crystal & case & functional & remark & result \\
\hline
α-cristobalite SiO2(101) with 4.9 single silanols per nm² & N atom (in C6H20HfN3O3Sn; bonded to 2 C, Sn and Hf) of the adsorbed product of the step Hf-O-H* + Sn(NMe2)4 → Hf-O-Sn(NMe2)3* + HNMe2 (earlier: HfCl4 binds at O-H and loses Cl as HCl, then H2O replaces the grafted group's Cl with OH, releasing HCl (three times)), coverage 0.61 per nm² & r2SCAN+rVV10 & the product may have lower forms & bonded N–C distance 1.47 Å; bonded N–Sn distance 2.11 Å; bonded N–Hf distance 2.51 Å; height above the topmost non-hydrogen atom of the adsorbate-free surface 3.1 Å \\
hydroxylated (0001) surface of α-Al$_2$O$_3$ with a bridging OH density of 15.3 nm⁻² & N atom (in C4H12NSi; bonded to 2 C and Si; accepting an H bond from O) of the adsorbed product of the step O-H* + SiMe2(NMe2)2 → O-SiMe2(NMe2)* + HNMe2, surface coverage 0.73 nm⁻² & r2SCAN+rVV10 & the product may have lower forms & bonded N–C distance 1.46 Å; bonded N–Si distance 1.76 Å; d(H···A) of the H-bond accepted from O 1.68 Å; height above the topmost non-hydrogen atom of the adsorbate-free surface 2.4 Å \\
Mo(110), with half a layer of O in threefold hollows (2×1) & N atom (bonded to 2 C and Si) of intact adsorbed SiH3(NiPr2), coverage 0.89 per nm² & r2SCAN+rVV10 & at best metastable, as a reacted form is lower & bonded N–C distance 1.48 Å; bonded N–Si distance 1.69 Å; height above the topmost non-hydrogen atom of the adsorbate-free surface 3.2 Å \\
a-HfO$_2$ with OH coverage of 6.7 nm⁻² & N atom (bonded to 2 C and Si) of intact adsorbed SiH3(NiPr2), surface coverage 0.84 nm⁻² & r2SCAN+rVV10 & one small patch, and a learned potential made the glass & bonded N–C distance 1.47 Å; bonded N–Si distance 1.71 Å; height above the topmost non-hydrogen atom of the adsorbate-free surface 0.4 Å \\
bare (110)-oriented tungsten surface & N atom (bonded to 3 C, and to W of the surface) of intact adsorbed NMe3, surface coverage 0.88 nm⁻² & r2SCAN+rVV10 & - & bonded N–C distance 1.48 Å; N–W bond length to the surface 2.39 Å; height above the topmost non-hydrogen atom of the adsorbate-free surface 2.5 Å \\
bare (111)-oriented iridium surface & N atom (bonded to 2 C and Si; one of 3 alike) of intact adsorbed SiH(NMe2)3, surface coverage 0.98 nm⁻² & r2SCAN+rVV10 & at best metastable, as a reacted form is lower & bonded N–C distance 1.45 Å; bonded N–Si distance 1.69 Å; height above the topmost non-hydrogen atom of the adsorbate-free surface 3.8 Å \\